At the DFT-r2SCAN level, monoclinic O₃SiZn pyroxene shows a density of 4.24 g/cm³, an energy above competing phases of 28 meV/atom and a cohesive energy of 5.40 eV/atom. In experiments on O3SiZn (ilmenite, R-3), the density is 5.253 g/cm³ (X-ray density, powder X-ray diffraction). At the r2SCAN+rVV10 level, Se₃Sr (space group Aea2, No. 41) shows a density of 4.76 g/cm³, an energy above competing phases of 53 meV/atom and a cohesive energy of 3.65 eV/atom. According to r2SCAN+rVV10, ordered MgTe₀.₅S₀.₅ (space group I4̄2d, No. 122) has a density of 3.16 g/cm³, an energy above competing phases of 55 meV/atom and a cohesive energy of 3.61 eV/atom. At the r2SCAN+rVV10 level, Ca₃O₇Zr₂ (space group Cmcm, No. 63) shows a density of 4.24 g/cm³, an energy above competing phases of 66 meV/atom and a cohesive energy of 6.74 eV/atom.